formula & symmetry & case & theory & remark & result \\
\hline
InGaZnO$_{4}$ in the amorphous phase & - & O atom (bonded to 1 In, 2 Ga and 1 Zn; 2.55 Å from the defect) at an O vacancy holding one H (charge -1; as H on metal; the missing O was bonded to 2 Ga and 1 Zn; nearest metals Ga at 1.6 Å, Zn at 1.6 Å, Ga at 1.9 Å, Zn at 3.6 Å and Ga at 3.8 Å) & r²SCAN & not checked against measurements; a learned potential made the glass; metals trap two of the electrons, and in HSE06 such forms are almost never as stable as charge +1; includes a lasting rearrangement of the glass; without the cell's charged background, about 0.2 eV higher per unit of positive charge; with the core hole its sign may differ & initial-state O 1s binding-energy shift (relative to its element's mean in the defect-free film) 0.10 eV; initial-state O 1s binding-energy shift (relative to the same atom without the defect) -0.23 eV \\
gaseous Rh(hfac)(CO)2 & - & name: dicarbonyl(hexafluoroacetylacetonato)rhodium & ωB97M-V//ωB97X-D3(BJ) & - & change in the cation's energy on relaxing from the neutral's geometry -0.32 eV; change in the anion's energy on relaxing from the neutral's geometry -0.37 eV \\
bare (0001) surface of α-Al$_{2}$O$_{3}$ & - & ordered monolayer of the sulfonic acid C12H26O3S (R-SO3H → RSO3* + H*, R = dodecyl, H* on a surface anion), 5.11 molecules per square nanometre, with 1 in the computational cell & BEEF-vdW on rev-vdW-DF2 geometries & this kind of calculation missed its lab check; such changes were mostly too negative & change in work function on coating (the step in the vacuum level, with no band bending) -1.96 eV \\
w-AlN:Y with Y at 8.33% of cation sites & - & stress-free, Al$_{44}$Y$_{4}$N$_{48}$ SQS supercell, one configuration & HSE06 & - & longitudinal sound speed along c at open circuit 10.09 km/s \\
added oxygen atom in amorphous WN & - & 2.08, 2.10, 2.12 and 2.18 Å from four nearby tungsten atoms, at one cell's lowest-energy site & r²SCAN & a learned potential made the glass & vibrational frequency of O in the fixed host (lowest of three modes) 402 cm⁻¹; vibrational frequency of O in the fixed host (middle of three modes) 521 cm⁻¹; vibrational frequency of O in the fixed host (highest of three modes) 623 cm⁻¹ \\
gaseous TiCl(NH2)3 & - & - & PBE0-D3(BJ) & - & dipole moment 2.90 D; HOMO energy -7.58 eV; calculated HOMO-LUMO gap 6.23 eV; zero-point energy 200.5 kJ/mol; standard entropy at 298 K 377 J/(mol K); harmonic wavenumber of the strongest infrared band 734 cm-1 \\
silicon & - & zinc-hydrogen pair (Zn$_{Si}$–H$_{i}$), Cs-symmetric defect, net charge -1 & HSE06 at r2SCAN's lattice & - & bond length H-Si (at the defect, 64-site cell, one k-point) 1.502 Å \\
O adatom on free-standing monolayer 2H-WSe$_{2}$ & - & - & r2SCAN+rVV10 & the same atoms are lower as another defect; not checked against measurements & binding energy of the free neutral atom to the sheet (positive if bound) 2.39 eV \\
SrTiO$_{3}$ (perovskite, 4 f.u. cell, 1 Ba in place of Sr) & - & (111) film at -2% biaxial strain, space group Pm, pseudocubic axes a ≤ b ≤ c, single domain at 0 K and fixed strain & LDA & the same calculation in r2SCAN+rVV10 missed its lab check; functionals disagree on how polar it is; for one orientation of the dopants; the cell is polar, so this may be a frozen ferroelectric's response; r2SCAN+rVV10 missed a lab check of how strain shifts anatase's soft mode; omits the quantum motion that keeps real SrTiO3 non-polar & polarization induced by 1 MV/cm (normal to the film, in the softer sense) 27.15 μC/cm²; energy density stored at 1 MV/cm (normal to the film, in the softer sense) 10.35 J/cm³ \\
HZO & #7 & carbon-hydrogen pair (C$_{O}$–H$_{i}$), polar orthorhombic phase, Hf and Zr in alternate (001) planes, charge +1, on the O site with 2 Zr at 2.04 to 2.16 Å and 1 Hf at 2.13 Å, atom: Zr with 6 O at 2.03 to 2.27 Å and 1 C at 2.12 Å, 2.1 Å from the defect & r2SCAN ΔSCF & such values missed their lab check, which had only other elements & core-level Zr 3d binding-energy shift (relative to the perfect crystal) -0.80 eV; initial-state part of the Zr 3d shift (relative to the perfect crystal) -0.64 eV; final-state (screening) part of the Zr 3d shift (relative to the perfect crystal) -0.16 eV \\
reconstructed, F-bearing fluorinated monoclinic ZrO$_{2}$($\bar{1}$11) after substitution of F for O (2.3 O sites per nm², 2 F per site) & - & removal of one surface atom as ZrF4(g), cell area 1.33 nm² & RPBE//r2SCAN+rVV10 & not checked against measurements; a rebuilt layer, which a real surface needn't reach; an upper bound & removal energy (at the easiest site found, with any ligands taken from the surface) 0.34 eV \\
In$_{2}$O$_{3}$ in the amorphous phase & - & In atom (neighbours O at 2.07, 2.12, 2.17, 2.19 and 2.20 Å; nearest metal In at 3.19 Å; 3.43 Å from the defect) at an O vacancy (charge +1; the missing O was bonded to 4 In; nearest metals In at 2.0 Å, In at 2.2 Å, In at 2.3 Å, In at 2.7 Å and In at 3.4 Å) & LAK on r2SCAN geometries & not checked against measurements; a learned potential made the glass; it may ionize in a larger cell; the isotropic part lacks core polarization; this form is never the stable one in HSE06 & isotropic ¹¹⁵In hyperfine coupling 100 MHz; principal ¹¹⁵In hyperfine value (smallest in size) 99.0 MHz; principal ¹¹⁵In hyperfine value (middle in size) 100 MHz; principal ¹¹⁵In hyperfine value (largest in size) 101 MHz \\
*Al(C$_{2}$H$_{5}$)F → *Al(C$_{2}$H$_{5}$) + *F on the Al/Co-terminated CoAl(110) facet & - & - & rev-vdW-DF2 & - & Al-F distance in the transition state (breaking bond) 2.72 Å; magnitude of the transition state's imaginary frequency (rigid slab) 119 cm-1; net Bader charge on the adsorbate in the transition state 0.09 e; zero-point correction to the forward barrier -0.01 eV \\
pyridine adsorbed on hydroxylated monoclinic HfO2(-111), with 2.3 terminal OH, 2.3 bridging OH and 2.3 H2O per nm² & - & 0.76 intact molecules per nm² & ωB97M-V//r2SCAN+rVV10 & not checked against measurements & adsorption energy (negative if bound) -1.28 eV \\
bare RuAl(110) & - & surface Ru atom (bonded to H, 6 Al and 4 Ru; level with the adsorbate-free surface's top heavy atom; one of 2 alike) beside intact adsorbed Al(NMe2)3, coverage 1.00 per nm² & PBEsol ΔSCF on r2SCAN+rVV10 geometries & its lab check passed, but had no case like this & core-level Ru 3d5/2 binding-energy shift (relative to the substrate's own line) -0.06 eV \\
cubic yttrium oxide & #206 & oxygen divacancy (V$_{O}$–V$_{O}$), ground-state configuration in each charge state & HSE06 & the supercell may bias an open shell's anisotropy; not checked against measurements & change in formation energy at a hydrostatic volume change of -1.5% (charge +1, Fermi level at the valence band top) 18 meV; change in formation energy at a hydrostatic volume change of +1.5% (charge +1, Fermi level at the valence band top) -30 meV; change in formation energy at -2% biaxial strain in the (001) plane in the most favourable orientation (charge +1, Fermi level at the valence band top) -6 meV; change in formation energy at +2% biaxial strain in the (001) plane in the most favourable orientation (charge +1, Fermi level at the valence band top) -45 meV; change in formation energy at -1% strain under uniaxial stress along [110] in the most favourable orientation (charge +1, Fermi level at the valence band top) -21 meV; change in formation energy at +1% strain under uniaxial stress along [110] in the most favourable orientation (charge +1, Fermi level at the valence band top) -14 meV \\